Simulation summary

crystal	symmetry	observed	theory	remark	result
Sr4CoN3	Pmmm	-	r2SCAN meta-GGA	-	max. atomic moment 2.07 μ_B; magnetic polarization J 0.00 T; magnitude of the spin polarisation of the Fermi-level density of states 21 %; E(lowest non-FM order) − E(FM) -56 meV per magnetic atom
TiMnCo4Ge2	R-3m	Co2Mn0.5Ti0.5Ge (alloy, Fm-3m): saturation moment per atom 0.85 μB (low temperature compared to Tc, SQUID magnetometry)	r2SCAN meta-GGA	-	max. atomic moment 3.32 μ_B; magnetic polarization J 0.86 T; magnitude of the spin polarisation of the Fermi-level density of states 100 %; E(lowest non-FM order) − E(FM) 26 meV per magnetic atom
CsFeTe2	I-4m2	-	r²SCAN+rVV10	-	max. atomic moment 3.43 μ_B; magnetic polarization J 0.00 T; E(lowest non-FM order) − E(FM) -376 meV per magnetic atom
Ti2Mn2H	P4/mmm	-	r2SCAN meta-GGA	-	max. atomic moment 2.99 μ_B; magnetic polarization J 0.00 T; magnitude of the spin polarisation of the Fermi-level density of states 0.00 %
SrW2Ni	P21/m	-	r2SCAN meta-GGA	the magnetic order is undecided	max. atomic moment 0.19 μ_B; magnetic polarization J 0.00 T; magnitude of the spin polarisation of the Fermi-level density of states 0.00 %; E(lowest non-FM order) − E(FM) -2 meV per magnetic atom
MoSbO4	I41md	-	r²SCAN+U	-	max. atomic moment 1.68 μ_B; magnetic polarization J 0.00 T; E(lowest non-FM order) − E(FM) -39 meV per magnetic atom
Au4ZrO4	R-3m	-	r2SCAN meta-GGA	-	max. atomic moment 0.63 μ_B; magnetic polarization J 0.00 T; E(lowest non-FM order) − E(FM) -25 meV per magnetic atom
NaTlRhMo2O3(PO4)3	P-1	-	r²SCAN+U	-	max. atomic moment 0.45 μ_B; magnetic polarization J 0.00 T; E(lowest non-FM order) − E(FM) -55 meV per magnetic atom
Ti2TcO6	Imm2	-	r2SCAN meta-GGA	-	max. atomic moment 1.54 μ_B; magnetic polarization J 0.00 T; E(lowest non-FM order) − E(FM) -80 meV per magnetic atom
CoNi2Ge2	P212121	-	r2SCAN meta-GGA	-	max. atomic moment 0.90 μ_B; magnetic polarization J 0.00 T; magnitude of the spin polarisation of the Fermi-level density of states 0.00 %; E(lowest non-FM order) − E(FM) -23 meV per magnetic atom
Er2MnAl3	R-3m	-	r2SCAN meta-GGA	4f moments left out	max. atomic moment 3.64 μ_B; magnetic polarization J 0.35 T; magnitude of the spin polarisation of the Fermi-level density of states 31 %; E(lowest non-FM order) − E(FM) 6 meV per magnetic atom
MnHf2TaN5	Cmc21	-	r2SCAN meta-GGA	-	max. atomic moment 3.80 μ_B; magnetic polarization J 0.00 T; E(lowest non-FM order) − E(FM) -45 meV per magnetic atom